DFT results

O_i defect in amorphous Ga-Zn oxide, cation ratio Ga:Zn = 5:1, at a site where it rests at charge 0 as a peroxide ion, with O bonded to Ga at 1.84 Å, and O bonded to Ga at 1.87 Å, Ga at 1.93 Å, Fermi level at the conduction band minimum, against ½O2 by HSE06 (relaxed in HSE06) (remark: a learned potential made the glass; not checked against measurements, and a related check on crystals missed; one site in one model; a lower form of another sort isn't counted) => formation energy in charge state -1 0.05 eV
ZnCl adsorbed on Ir(111) by optB88-vdW//rev-vdW-DF2 (remark: the same calculation in rev-vdW-DF2 missed its lab check) => E$_{form}$ (ref. Zn(s), HCl(g), H$_2$(g)) -1.82 eV
substitutional N on the O site in amorphous Ga-Zn-O (Ga:Zn = 1:2), O site with Ga–O = 1.85 Å and Zn–O = 1.97, 2.02, 2.12 Å before defect formation, E$_F$ = E$_{CBM}$, chemical potentials from ½N$_2$ and ½O$_2$ by hybrid DFT (HSE06) (remark: a learned potential made the glass; not checked against measurements, and a related check on crystals missed; a single hole may be bound too weakly; one site in one model) => formation energy in charge state 0 4.76 eV
cyclo-CCCH$_2$CHCCHCHCH$_2$ adsorbed on Rh(211) by r2SCAN+rVV10//rev-vdW-DF2 (remark: the same calculation in rev-vdW-DF2 missed its lab check; the slab's lower magnetic state isn't used) => E$_f$ (vs. CH$_4$(g), H$_2$(g)) 8.10 eV